Computed values

| Compound | Symmetry | Theory | Result |
|---|---|---|---|
| titanium copper carbide Ti8CuC4 | #12 | DFT-r2SCAN | interband imaginary permittivity ε″ at 3 eV 14; interband imaginary permittivity ε″ at 5 eV 9.4 |
| intermetallic Ba3Ag2Bi4 | #12 | r²SCAN+rVV10 | interband imaginary permittivity ε″ at 3 eV 14; interband imaginary permittivity ε″ at 5 eV 5.8 |
| Ta3SiC2 | #194 | DFT-r2SCAN | interband imaginary permittivity ε″ at 3 eV 12; interband imaginary permittivity ε″ at 5 eV 10 |
| intermetallic CaIn6Ga2 | #12 | DFT-r2SCAN | interband imaginary permittivity ε″ at 0.5 eV 169; interband imaginary permittivity ε″ at 0.75 eV 97; interband imaginary permittivity ε″ at 1 eV 79; interband imaginary permittivity ε″ at 1.25 eV 58; interband imaginary permittivity ε″ at 1.5 eV 45; interband imaginary permittivity ε″ at 2 eV 22 |